Simulation summary

| Compound | Space group | Method | Result |
|---|---|---|---|
| TaWC2 | Imm2 | BEEF-vdW | ΔEf -0.18 eV per atom |
| PdCo₃Ni₄Ge₄ | P3m1 | DFT-PBEsol | mean density of states in a window of roughly ±0.4 eV centred on EF 0.763 states/eV per atom |